Calculated properties

Compound, Space group, System, Method, Result
aluminum molybdenum oxide Al2MoO6, P4_2/mnm, "wavelength: 193, thickness: 2000, diameter: 80, bias: 5, gap: HSE06, bands: hse06", AMSET (on HSE06's bands), electron drift mobility in the photodiode 50.2 cm2/V·s; hole mobility in the photodiode 29.4 cm2/V·s
scandium gallium oxide ScGaO3, C2/m, -, "G0W0 from r²SCAN, before the exciton", computed fundamental gap from G0W0 without electron–hole interaction 6.05 eV
ternary skutterudite Ge3Ir2S3, -, -, r²SCAN, "κL along a at room temperature (BTE, r2SCAN) 13.94 W m-1 K-1; b-axis lattice thermal conductivity at room temperature from the Boltzmann transport equation with r2SCAN 13.94 W m-1 K-1; c-axis lattice thermal conductivity at room temperature from the Boltzmann transport equation with r2SCAN 14.63 W m-1 K-1; phonon mean-free-path at a normalised accumulated thermal conductivity of 0.5 at room temperature (Peierls–Boltzmann equation, r²SCAN) 202.2 nm; directionally averaged lattice thermal conductivity κl at room temperature for a monoisotopic composition (Peierls–Boltzmann equation, r2SCAN) 14.34 W m-1 K-1; fractional four-phonon contribution to the inverse lifetime of heat-carrying phonons at room temperature from Boltzmann transport theory at the r2SCAN level 2.0 %"
VSBr, I-4m2, -, r²SCAN, enthalpy of formation -1.2 eV/atom
scandium tantalum nitride Sc3TaN4, Cmmm, (201) surface plane, r²SCAN, work function 2.1 eV
SrCu3Ru4O12, Im-3, -, r²SCAN, max. atomic moment 0.94 μB; magnetisation μ0M 0.28 T; magnitude of the spin polarisation of the Fermi-level density of states 100 %
Ac3Cu2Ge4, C2/m, -, r²SCAN, B0 77 GPa
silver cadmium indium sulfide AgCdInS3, Cm, -, HSE06, HSE06 hole complexity factor 6.5; HSE06 hole effective mass along the lightest direction 0.31 m_e; min[E_VB1(k) − E_VB2(k)] for the top two valence bands near the VBM (HSE06) 0.34 eV; assured Nv*K* for holes (HSE06) 4.9; assured DOS mass md* for holes from HSE06 2.03 m_e
Ba2LaPt intermetallic, P4/nmm, -, "r²SCAN+rVV10, with independent particles", thin-film extinction coefficient (k) at λ = 248 nm 1.63; index of refraction of the film at 248 nm 1.14
vanadium molybdenum oxide V2MoO8, Cmm2, -, r²SCAN+rVV10, splitting between the lowest and next conduction bands at the conduction band minimum 1.47 eV; minimum splitting between the top two valence bands near the VBM 0.00 eV; effective hole mass mh* along the direction of smallest mass 1.01 m_e; maximum eigenvalue of the hole effective-mass tensor 45.9 m_e; energy separation between the VBM and the opposite-spin valence band edge 0.00 eV; energy separation to the next band at the valence band maximum 0.04 eV
ZrGa3 intermetallic, I4/mmm, -, r²SCAN, enthalpy of formation -0.5 eV/atom
MoSb2O6, P-1, -, r²SCAN, electronic dielectric permittivity εel (r2SCAN meta-GGA) 5.78
barium lanthanum oxide Ba4LaO5, I4, -, r²SCAN, computed bandgap 0.0 eV
Fe8Zn intermetallic, I4/mmm, (310) surface plane, r²SCAN, surface energy σ 2.3 J m-2
VMnCoGa, F-43m, -, r²SCAN, crystal density 7.93 g/cm3; decomposition energy ΔEd (compound minus competing phases) 121 meV/atom; cohesive energy Ec 4.06 eV/atom; electronic density of states at the Fermi level N(EF) 0.44 per eV per atom
strontium thorium telluride SrTh2Te5, P2_1/c, -, r²SCAN+rVV10, net magnetic moment μ 0.0 μB per atom
BaThCd4 intermetallic, P6/mmm, -, r²SCAN, net magnetic moment μ 0.0 μB per atom
SrPb3 intermetallic, Pm-3m, -, r²SCAN, shear modulus of elasticity 22 GPa; Young modulus 55 GPa
Cu2BeGeTe4, I-4, -, r²SCAN, enthalpy of formation -0.2 eV/atom
Nb6RhAu intermetallic, Pm-3, -, r²SCAN, average volume per atom 17 Å3/atom
DyFe2Si2, I4/mmm, -, r²SCAN, B0 132 GPa
beta-Ca2SiO4, -, temperature: 300, Boltzmann equation in the hybrid HSE06, "average lattice thermal conductivity at room temperature from the Boltzmann transport equation (HSE06) 2.41 W m-1 K-1; HSE06 Boltzmann-transport lattice thermal conductivity κl along the poorest-conducting direction at room temperature 2.16 W m-1 K-1; max/min LTC anisotropy at room temperature (DFT-HSE06 + BTE) 1.30; mode-averaged relative phonon linewidth ⟨Γ/ω⟩ (HSE06 + BTE, 300 K) 3.24 %; off-diagonal fraction κOD/κL at room temperature from phonon Boltzmann transport at the HSE06 level 28.97 %"
rock-salt CaS, Fm-3m, -, Boltzmann equation in r²SCAN, "relative coherence contribution to the lattice thermal conductivity at room temperature (BTE, r2SCAN) 0.35 %; ratio of κL in the most conductive direction to that in the least conductive at room temperature (Boltzmann transport, r²SCAN) 1.00; smallest eigenvalue of the κL tensor at room temperature (r2SCAN-BTE) 27.07 W m-1 K-1; mean ratio of phonon line width to phonon frequency at room temperature (DFT-BTE, r2SCAN) 0.64 %; mean κ_lat at room temperature obtained by solving the phonon Boltzmann equation with r2SCAN force constants 27.07 W m-1 K-1; r²SCAN κl,avg at room temperature and grain size d = 20 nm 8.9 W m-1 K-1"
YTaB4, Pbam, no spin, r²SCAN, enthalpy of formation -0.7 eV/atom
Mn8Co intermetallic, I4/mmm, -, r²SCAN, net magnetic moment μ 0.0 μB per atom
lanthanum gallium telluride La4GaTe3, P2/c, (10-1) surface plane, r²SCAN, surface energy σ 0.5 J m-2
titanium niobium oxide TiNb2O6, P4_2nm, -, r²SCAN, crystal density 5.36 g/cm3; decomposition energy ΔEd (compound minus competing phases) 27 meV/atom; cohesive energy Ec 6.77 eV/atom; electronic density of states at the Fermi level N(EF) 0.13 per eV per atom
strontium nickel silicide Sr2NiSi, P2_1/m, -, r²SCAN, enthalpy of formation -0.3 eV/atom
Rb2TiTeS2, Cmcm, (110) surface plane, r²SCAN+rVV10, surface energy σ 0.3 J m-2
Cu2InGaO4, P-3m1, -, HSE06, computed direct band gap 3.02 eV; crystal density 6.32 g/cm3; decomposition energy ΔEd (compound minus competing phases) 53 meV/atom
cubic KTaO3, -, -, r²SCAN, net magnetic moment μ 0.0 μB per atom
yttrium molybdenum oxide YMoO3, Pnma, -, "r²SCAN+U, Reuss's bound at 300 K", B_Reuss at room temperature at the r2SCAN+U level 174.6 GPa